{"formula": "adsorbate-free Cu(100) surface", "case": "ordered monolayer of the carboxylic acid C13H10O2 (R-COOH → RCOO* + ½ H2, R = biphenyl-4-yl), coverage 4.51 molecules nm⁻², 2 per surface cell", "xc": "BEEF-vdW on rev-vdW-DF2 geometries", "remark": "not checked against measurements", "energy of reaction per attached molecule starting from the unfunctionalised substrate and the gas (negative if downhill) [eV]": -1.23, "bare-substrate work function [eV]": 4.73}
{"formula": "clean GaN(10-10) slab", "case": "C atom (bonded to 3 F and C; one of 2 alike) of intact adsorbed hexafluoroacetylacetone (enol), adsorbed at an areal density of 1.01/nm²", "xc": "r2SCAN ΔSCF on r2SCAN+rVV10 geometries", "remark": "not checked against measurements; at best metastable, as a reacted form is lower; less sure, as electrons probably drifted into a level that the hole pulls down", "ΔBE(C 1s) relative to the C bonded to 3 F and C in gaseous hfacH, average of 2 such atoms [eV]": -2.02, "final-state (screening) part of the C 1s shift (relative to C bonded to 3 F and C in gaseous Hhfac, a mean over 2 such atoms) [eV]": -1.39}
{"formula": "OH-terminated amorphous SiO2 (4.1 OH nm⁻²)", "case": "reaction O-H* + O-Ti(OEt)3* → (O)2Ti(OEt)2* + EtOH (later ligand exchange; following O-H* + Ti(OEt)4 → O-Ti(OEt)3* + EtOH; the grafted Ti is bonded to one O of the surface), 1.45 nm² surface cell", "xc": "r2SCAN+rVV10", "remark": "not checked against measurements; may be largely strain; one patch of a glass that a learned potential made", "reaction energy ΔE with the products at infinite separation [eV]": 1.15, "ΔE_rxn to the adsorbed products, prior to product desorption [eV]": 0.04, "energy change on desorption of the product molecule (adsorbed → gas) [eV]": 1.11}
{"formula": "amorphous In-Zn mixed oxide with a molar In-to-Zn ratio of 1:3", "case": "Zn atom (bonded to 4 O; 2.83 Å from the defect) at an O vacancy (charge +2; the missing O was bonded to 1 In and 2 Zn; nearest metals Zn at 2.2 Å, In at 2.2 Å, Zn at 2.2 Å, Zn at 2.5 Å and Zn at 2.8 Å)", "xc": "LAK on r2SCAN geometries", "remark": "such values missed their lab check; a learned potential made the glass", "⁶⁷Zn NMR quadrupolar coupling parameter C_Q [MHz]": 14.9}
{"formula": "amorphous InGaZnO_x (In/Ga/Zn molar ratio 5/1/3)", "case": "Zn atom (bonded to 5 O at 1.97 to 2.26 Å), quenched sample no. 6, free of defects", "xc": "LAK on r2SCAN geometries", "remark": "such values missed their lab check; a learned potential made the glass", "⁶⁷Zn NMR quadrupolar coupling parameter C_Q [MHz]": 22.8}
{"formula": "aqueous [In(CH2N5)2(OH)(H2O)3] complex", "case": "octahedral, singlet, ligand bound by 2 ring N; ligand, in any protonation state: 5-aminotetrazolate", "xc": "ωB97M-V/SMD//B3LYP-D4 with 12 explicit outer waters", "total intrinsic atomic orbital (IAO) charge on the outer waters [e]": -0.12}
{"formula": "the reaction Ir(CH2CHCH2)(CO)3(g) + 3/4 N2H4(g) → Ir(s) + 3/2 C2H4(g) + 3 CO(g) + H2(g) + 3/4 N2(g)", "xc": "CCSD(T) with measured sublimation enthalpies", "Δ_rH(298 K) [eV]": 0.62}
{"formula": "amorphous In-Zn mixed oxide with a molar In-to-Zn ratio of 1:2", "case": "O atom (bonded to 1 In and 3 Zn; 2.93 Å from the defect) at interstitial H (charge -1; as H on metal; nearest metals Zn at 1.8 Å, In at 1.9 Å, In at 2.3 Å, Zn at 2.8 Å and Zn at 3.2 Å)", "xc": "DFT (r2SCAN)", "remark": "such values missed their lab check; a learned potential made the glass; usually not the lowest form at this charge; includes a lasting rearrangement of the glass; the sign means little, as η is near 1", "electric quadrupole coupling constant C_Q of the O-17 nucleus [MHz]": -1.20, "quadrupole asymmetry parameter η": 0.90}
{"formula": "hexagonal C1 Si1", "sg": "P63mc", "case": "O on the C sublattice at the Si-terminated core of the Frank partial dislocation of vacancy character, 4H polytype, b = 1/4[0001], line direction ⟨11-20⟩, fault plane (0001), lowest-energy core found, one defect every 12.3 Å along the line", "xc": "DFT (r2SCAN)", "nearest-neighbor distance of O in bulk, q = +2 [angstrom]": 2.00, "Löwdin charge of O in the bulk, charge state +2 [e]": -0.68}
{"formula": "amorphous In-Zn oxide (In:Zn = 5:1)", "case": "H atom (neighbours Zn at 1.69 Å (which has 3 O), In at 1.98 Å (5 O); nearest O at 2.57 and 2.60 Å) at interstitial H (charge -1; as H on metal; nearest metals Zn at 1.7 Å, In at 2.0 Å, Zn at 2.5 Å, Zn at 3.2 Å and In at 3.3 Å)", "xc": "HSE06 on r2SCAN geometries", "remark": "such values missed their lab check, which had only other elements; a learned potential made the glass; usually not the lowest form at this charge", "nuclear quadrupole coupling constant C_Q of ²H [MHz]": 0.038, "quadrupole asymmetry parameter η": 0.82}
{"formula": "alpha-Al2O3", "case": "Ge-C pair (Ge_{Al}–C_{O}), charge +1, spin 1, about C1 symmetry, nucleus: Al with 5 O at 1.84 to 1.97 Å and 1 C at 1.98 Å, 1.98 Å from the atom with the most spin", "xc": "PBEsol on HSE06 geometries", "²⁷Al quadrupolar coupling constant [MHz]": -5.71, "atomic spin population (Voronoi partitioning) [electrons]": 0.045}
{"formula": "SnO2 (amorphous)", "case": "one H2O molecule, at one cell's bottleneck, in a ring of 5 Sn and 5 O atoms, centred 0.96 Å from the nearest atom of the undisturbed glass, closest contact H to O 1.33 Å", "xc": "transition-state theory on r2SCAN+rVV10", "remark": "not checked against measurements; a learned potential made the glass; bonds of the glass change; for the intact gas, which may also react with the glass; the barrier is only a lower bound for its path; uncertain by an order of magnitude or more; a real film may be far more permeable", "log10 P at 200 °C for that cell (dilute-gas permeability P in mol/(m·s·Pa))": -43.5, "log10 P at 400 °C for that cell (dilute-gas permeability P in mol/(m·s·Pa))": -35.5}
{"formula": "OH-terminated amorphous Ta2O5 (4.7 OH nm⁻²)", "case": "N atom (in C8H26HfN4; bonded to H, 2 C and Hf; donating an H bond to O; one of 2 alike) of reacted Hf(NMe2)4 (turned into C8H26HfN4 (with H2 from the slab, on O)), adsorbed at an areal density of 0.79/nm²", "xc": "HSE06 ΔSCF on r2SCAN+rVV10 geometries", "remark": "not checked against measurements; one small patch, and a learned potential made the glass; the surface is metastable, as it has a lower form; other products may be lower", "N 1s core-level shift with respect to N bound to 2 C and Hf in gas-phase Hf(NMe2)4 [eV]": 1.94}
{"formula": "reaction of Cu(iPr-amd) with O in the gas phase to form Cu(CH3CH(CH2)NC(CH3)NCH(CH3)CH3) + OH", "case": "iPr-amd: N,N'-diisopropylacetamidinate", "xc": "transition-state theory with Eckart tunneling on r2SCAN-D4//ωB97X-D3(BJ)", "remark": "not checked against measurements; in ωB97M-V at 300 °C it's limited by collisions, so only an upper bound; overstated, as the saddle lies below the reactants; the pair may be trapped as a complex", "log10 rate constant (cm3 molecule-1 s-1, 100 °C, high-P limit)": -9.2, "log10 rate constant (cm3 molecule-1 s-1, 200 °C, high-P limit)": -9.2, "log10 rate constant (cm3 molecule-1 s-1, 300 °C, high-P limit)": -9.1, "log10 rate constant (cm3 molecule-1 s-1, 400 °C, high-P limit)": -9.1}
{"formula": "aqueous conversion of [Sr(C10H12N2O8)(H2O)3]²⁻ (tricapped trigonal prismatic, singlet, ligand bound by 2 amine N and 4 carboxyl O) to [Sr(C10H12N2O8)(H2O)2]²⁻ (dodecahedral, singlet, ligand bound by 2 amine N and 4 carboxyl O)", "case": "balanced by liquid water; ligand, in any protonation state: ethylenediaminetetraacetate", "xc": "r2SCAN-D4/SMD//B3LYP-D4 with no outer waters", "remark": "not checked against measurements", "ΔG° at 25 °C [kJ mol⁻¹]": -14.4}
{"formula": "InAlP2:C (space group P-4m2) with C substituting 1.56% of P, [C_P] = 3.4×10²⁰ cm⁻³", "case": "ordered-alloy model without spin-orbit coupling, periodic arrangement of neutral dopant atoms, undoped bulk r2SCAN cell dimensions", "xc": "LAK on r2SCAN geometries", "remark": "the same calculation in HSE06 missed its lab check", "calculated doping-induced change in the separation of the host-like conduction and valence band edges [eV]": -0.012}
{"formula": "clean β-Si3N4(0001) slab", "case": "C atom (in C5H7O2; bonded to O and 2 C, and to N of the surface; one of 2 alike) of reacted acetylacetone (enol) (split into C5H7O2 (on N and Si) and H (on N)), adsorbed at an areal density of 0.67/nm²", "xc": "HSE06 ΔSCF on r2SCAN+rVV10 geometries", "remark": "not checked against measurements; the surface is metastable, as it has a lower form; other products may be lower", "C 1s core-level shift (CLS) vs. C bonded to O and 2 C in gas-phase Hacac (C–O 1.25 Å, C–C 1.43–1.50 Å) [eV]": 0.20}
{"formula": "clean tantalum (110) surface", "case": "reaction AlCl3 → AlCl2* + Cl* (dissociative adsorption), surface cell area 1.23 nm²", "xc": "rev-vdW-DF2//r2SCAN+rVV10", "remark": "not checked against measurements", "reaction energy at the most stable site found, from separated reactants to product [eV]": -3.19}
{"formula": "F at the Σ11 (113)[1-10] symmetric tilt grain boundary in fcc Al", "case": "substituting for Al 0.2 Å from the boundary plane, one solute atom per 0.93 nm²", "xc": "DFT (r2SCAN)", "remark": "this method missed its lab check; the solute relaxes over 1 Å off that site", "segregation energy from its most stable form, off the lattice sites beside an empty Al site, in bulk Al (negative if bound) [eV]": -0.54}
{"formula": "hydroxylated monoclinic (-111) HfO2 with surface densities of 2.3 × 10¹⁴ cm⁻² terminal OH, 2.3 × 10¹⁴ cm⁻² bridging OH and 2.3 × 10¹⁴ cm⁻² H2O", "case": "N atom (in C6H18N3Sn; bonded to 2 C and Sn) of the adsorbed product of the step O-H* + Sn(NMe2)4 → O-Sn(NMe2)3* + HNMe2, adsorbed at an areal density of 0.76/nm²", "xc": "r2SCAN ΔSCF on r2SCAN+rVV10 geometries", "remark": "not checked against measurements; the product may have lower forms", "N 1s core-level shift relative to N bonded to 2 C and Sn in gas-phase Sn(NMe2)4 [eV]": -1.01, "initial-state contribution to ΔE_B(N 1s), referenced to the N site with one Sn and 2 C neighbors in Sn[N(CH3)2]4(g) [eV]": -0.25, "final-state contribution to the N 1s core-level shift vs. N bonded to 2 C and Sn in gas-phase Sn(NMe2)4 [eV]": -0.76}
{"formula": "substitutional Ga on the As site near the interface of Al2O3 on cation-terminated In0.5Ga0.5As(001)", "case": "8.0 Å deep in In0.5Ga0.5As, measured from interface 1 (upper cation-terminated (001) face of In0.5Ga0.5As against Al2O3), 2 Ga + 2 In neighbours", "xc": "HISS", "remark": "one site in one model; the same calculation in HSE06 missed its lab check", "Fermi level position above the In0.5Ga0.5As VBM where the stable charge state changes between +1 and 0 [eV]": 0.00, "Fermi level position above the In0.5Ga0.5As VBM where the stable charge state changes between 0 and -1 [eV]": 0.54}
{"formula": "the aqueous cleavage of the Sc-N bond of ScF2(H2O)-NHSc(OH)2(H2O) (a cluster model of ScN) by HF2⁻", "case": "3 further explicit waters, etchant at 1 mol/L, a path on which the metal first binds the new group", "xc": "r2SCAN-D4/SMD//B3LYP-D4", "remark": "this method missed its lab check; includes the metal's uptake of water; the metal may hold too few waters; forms with a further bridge, which can be much lower, were left out", "Gibbs energy change ΔG for forming the prereaction complex from the separated reactants at 25 °C [kJ mol⁻¹]": -87.2, "free energy of the Sc–F bond-forming transition state TS1 relative to the isolated reactants at 25 °C [kJ mol⁻¹]": -64.4, "ΔG for forming the first intermediate, with the bond unbroken and a new non-water ligand on the metal, from the separate reactants at 25 °C [kJ mol⁻¹]": -119.6, "ΔG‡(TS2) with respect to the separated reactants for Sc–F bond formation at 25 °C [kJ mol⁻¹]": -92.6, "ΔG(IM2) relative to isolated reactants (bond unbroken, new metal-bound group other than H₂O, T = 25 °C) [kJ mol⁻¹]": -137.0, "G(TS3, Sc-N breaking + H transfer) − G(separated reactants) at 25 °C [kJ mol⁻¹]": -103.9}
{"formula": "oxidation of the Ge–Se bond in the GeSe cluster model GeH2(OH)-SeGeH3 by H2O2 in aqueous solution", "case": "3 extra explicit H2O, [etchant] = 1 M, multistep oxidation pathway", "xc": "r2SCAN-D4/SMD//B3LYP-D4", "remark": "this method missed its lab check", "relative free energy of the product complex (PC) at 25 °C, with the sum of the isolated reactants set to zero [kJ mol⁻¹]": -173.6}
{"formula": "an extra F atom in amorphous Ir45Ta55", "case": "mean over cells", "xc": "r2SCAN on a learned potential's geometries", "remark": "a learned potential made the glass; too high, as those sites weren't relaxed in DFT", "median relative energy of the remaining sites above the ground-state site [eV]": 1.96}
{"formula": "rhombohedral LaAlO3", "case": "Ti incorporated on the Al sublattice", "xc": "hybrid DFT (HSE06)", "remark": "this method missed its lab check on levels", "zero-phonon line for hole capture in charge state 0 [eV]": 4.06, "Franck-Condon shift d_FC for capture of a hole by a center of charge 0 [eV]": 1.00, "⟨ħω⟩ (h⁺ capture, initial q = 0) [meV]": 85, "lower limit of the Huang-Rhys parameter for hole capture at q = 0": 11.8, "classical hole capture barrier (q = 0) [eV]": 2.32, "emission peak energy for radiative hole capture in charge state 0 [eV]": 3.05}
{"formula": "monoclinic Bi1 Sb1 Te3", "sg": "P2/m", "case": "Ni incorporated on the Bi sublattice, alloy with an ordered atomic arrangement", "xc": "r2SCAN+rVV10 with HSE06 band edges", "remark": "a further charge may be stable; this method missed its lab check", "most positive stable charge state [e]": 0.00}
{"formula": "cubic diamond (C)", "case": "substitutional Zr impurity, global-minimum configuration found for each charge state", "xc": "DD-r2SCAN", "charge-state -1 relaxation volume, Fermi level pinned to the valence band edge [Å3]": 16.6, "relaxation volume for q = -1, E_F at the CBM [Å3]": 15.7, "(dE_f/dε_∥)_min over orientations, (001) biaxial strain, tension positive, q = -1, E_F = E_VBM [meV/%]": -908, "maximum dE_f/dε over defect orientations for biaxial tensile strain in the (001) plane, q = -1, E_F at the VBM [meV/%]": -783, "minimum ∂E_form/∂ε over orientations, uniaxial tension along [110] with lateral relaxation, charge state -1, Fermi level at E_v [meV/%]": -449, "maximum strain derivative of the defect formation energy over orientations, uniaxial tension along [110], charge state -1, Fermi level at the VBM [meV/%]": -388}
{"formula": "reaction cyclo[CH2CH2CH2CHCH2CH2CHCH]* → cod* + H* on Al/Cu-terminated θ-CuAl2(101)", "case": "cod: 1,5-cyclooctadiene", "xc": "harmonic transition-state theory on r2SCAN+rVV10//rev-vdW-DF2", "remark": "the same calculation in rev-vdW-DF2 missed its lab check on barriers; the barrier may be too low, as DFT didn't follow the whole path", "log10 of the rate constant of the forward reaction in s⁻¹ at 200 °C": -0.4, "log10 of the rate constant of the forward reaction in s⁻¹ at 300 °C": 2.0, "log10 of the rate constant of the forward reaction in s⁻¹ at 400 °C": 3.7, "log10 of the backward rate constant in site⁻¹ s⁻¹ at 300 °C and unit coverages": 5.9}
{"formula": "gaseous CFClI", "case": "name: chlorofluoroiodomethyl radical", "xc": "binary-encounter-Bethe (BEB) theory on G0W0 levels//ωB97X-D3(BJ)", "remark": "not checked against measurements", "electron-impact total ionization cross section (TICS) at 70 eV [Å²]": 11.1, "electron-impact total ionization cross section (TICS) at 100 eV [Å²]": 10.7, "electron-impact total ionization cross section (TICS) at 200 eV [Å²]": 8.44, "electron-impact total ionization cross section (TICS) at 500 eV [Å²]": 4.93, "electron-impact total ionization cross section (TICS) at 1000 eV [Å²]": 2.99}
{"formula": "2H-MoTe2 (P63/mmc) with I on 2.08% of the Te sites (5.4×10²⁰ cm⁻³)", "case": "bulk layered crystal, periodic array of neutral dopants, at the undoped r2SCAN+rVV10 lattice", "xc": "r2SCAN on r2SCAN+rVV10 geometries", "remark": "the same calculation in HSE06 missed its lab check", "spin-orbit-induced relative change in m*_opt of the undoped host at equivalent rigid-band electron doping [%]": 2}
{"formula": "second intermediate in the aqueous cleavage of the B-N bond of B(NH2)2-NHB(NH2)2 (a cluster model of boron nitride) by acid hydrolysis with H3O⁺", "case": "3 further explicit waters, etchant at 1 mol/L, associative path; at this point: adduct", "xc": "B3LYP-D4/C-PCM", "length of the B–N bond to the leaving group [angstrom]": 1.526, "interatomic distance between B and O in the new bond [angstrom]": 1.456, "angle between the newly bound group and the leaving group at the reaction center [°]": 113}
{"formula": "Al1 N1", "case": "vacancy-Sc pair (V_{Al}–Sc_{Al}), global-minimum configuration found for each charge state", "xc": "DD-r2SCAN", "remark": "not checked against measurements", "charge-state -3 relaxation volume, Fermi level pinned to the valence band edge [Å3]": 12.2, "relaxation volume for q = -3, E_F at the CBM [Å3]": -8.9, "dE_f/dε_∥ ((001) biaxial strain, tension positive, charge state -3, E_F = E_VBM) [meV/%]": -797, "minimum ∂E_form/∂ε over orientations, uniaxial tension along [100] with lateral relaxation, charge state -3, Fermi level at E_v [meV/%]": -301, "maximum strain derivative of the defect formation energy over orientations, uniaxial tension along [100], charge state -3, Fermi level at the VBM [meV/%]": -275}